formula  functional  interfacial work of separation [J m-2]  shortest distance across the interface [Å]  interface dipole potential [eV]
I41/a HfGeO4(001)/P42/nmc HfO2(001) junction  r²SCAN+rVV10  3.37  2.12  -0.41